DFT results

## gaseous MoH(CO), name: carbonylhydridomolybdenum
B2GP-PLYP-D3(BJ)//ωB97X-D3(BJ) results
remark: the doublet is spin-contaminated, so the true gap may differ much
electronic energy of the doublet relative to the sextet: 0.50 eV